Calculated properties

Within hybrid DFT (HSE06), trigonal ZnYCsBr₆ (P312) is found to have a calculated least direct gap of 4.69 eV, a calculated band gap with spin-orbit coupling of 4.53 eV and a calculated least direct gap with spin-orbit coupling of 4.53 eV. cubic NbRbFr₂F₆ (Fm3̄m) was studied in hybrid DFT (HSE06), where its calculated least direct gap equals 2.21 eV. BaYbPBr (R3m) was studied in hybrid DFT (HSE06), where its calculated least direct gap equals 1.05 eV. Within hybrid DFT (HSE06), tetragonal beryllium selenide (P4₂/mnm) is found to have a calculated least direct gap of 4.28 eV, a calculated band gap with spin-orbit coupling of 3.60 eV and a calculated least direct gap with spin-orbit coupling of 4.13 eV. Measurements on BeSe (F-43m) find a band gap of 4.2 eV. Measurements on BeSe (zincblende, F-43m) find a smallest direct gap of 5.5 eV (direct gap at zone centre).